Calculated properties

[r2SCAN meta-GGA] RuTi (space group Pm-3m), Cr diffusion by exchange with a vacancy, on the Ti sublattice, in a pair with one Ti vacancy: Bader atomic charge of chromium in the transition-state configuration = 0.77 e, Cr magnetic moment at the saddle point = 2.50 μB, relaxation volume ΔV_rel at the transition state = -2.9 Å³, minimum Cr-Ru distance at the transition state = 2.63 Å, minimum Cr-Ti distance at the transition state = 3.00 Å
[r2SCAN meta-GGA] RuSi (space group Pm-3m), Cr diffusion by exchange with a vacancy, on the Ru sublattice, in a pair with one Ru vacancy: chromium Bader net charge in the minimum-energy state = 0.33 e, m_Cr, lowest-energy state = 0 μB, ΔV_rel (ground state) = -8.2 Å³, shortest Cr-Si distance in the lowest-energy state = 2.45 Å, shortest Cr-Ru distance in the lowest-energy state = 2.94 Å
[r2SCAN meta-GGA] Ir (space group Fm-3m), decohesion at a (111) layer of chromium atoms substituting for iridium, Γ_Cr = 3.91 nm⁻² (1 per 4 primitive 2D cells), cell charge q = 0, cleavage between atomic planes spaced by 2.22 Å, pre-cleavage state with Cr in the host (remark: r2SCAN probably overstates the clean faces' magnetism): Bader charge on Cr = 1.14 e, minimum Cr-Ir distance = 2.7 Å, local magnetic moment on Cr = 2.38 μB, sheet-normal dilatation = 0.01 Å
[r2SCAN meta-GGA] Pd2Si (space group P-62m), interstitial Cr: Bader charge on Cr = 0.83 e, local magnetic moment on Cr = 3.60 μB, defect relaxation volume = 17.8 Å³, minimum Cr-Pd distance = 2.53 Å, minimum Cr-Si distance = 2.58 Å
[r2SCAN meta-GGA] NNb (space group P-6m2), interstitial Cr (Cr_i): Bader charge on Cr = 0.23 e, local magnetic moment on Cr = 0 μB, defect relaxation volume = 16.7 Å³, minimum Cr-N distance = 1.71 Å
[r2SCAN meta-GGA] AlSc (space group Pm-3m), Cr diffusion by exchange with a vacancy, on the Sc sublattice, in a pair with one Sc vacancy: Bader atomic charge of chromium in the transition-state configuration = -0.09 e, Cr magnetic moment at the saddle point = 3.49 μB, relaxation volume ΔV_rel at the transition state = -8.5 Å³, minimum Cr-Al distance at the transition state = 2.72 Å, minimum Cr-Sc distance at the transition state = 3.10 Å